Calculated properties

regular As–As bond with an extra H near the interface of As-terminated GaAs(001) capped by Al2O3, 1.0 Å beneath the top (001) surface of GaAs, As-terminated, in contact with Al2O3, interface 1 by HSE (remark: one site in one model; not checked against measurements) => energy gained by moving H from an interstitial site 7.3 Å into GaAs to the bound site, EF at the gap centre of GaAs 1.06 eV, Eb (positive = bound) vs. H_i at 7.3 Å depth in GaAs, EF = E_CBM of GaAs 1.48 eV